Calculated properties

* Si(001) with an overlayer of Si4O5N2, Si atom (bonded to 2 N at 1.63 to 1.76 Å and 2 O at 1.67 to 1.68 Å; 1.6 Å from the defect's centre; 2.8 Å into the amorphous Si4O5N2 from the interface) at an N dangling bond (backed by two Si) (charge -1; 3.8 Å into the amorphous Si4O5N2 from the interface) in a stack: r2SCAN ΔSCF on HSE06 geometries (remark: atoms' shifts narrowly missed their lab check; one small model of the interface; the frozen core made Si's shifts 12% too large in test molecules; includes this model's interface dipole) Si 2p CLS vs. the average BE inside defect-free Si 1.46 eV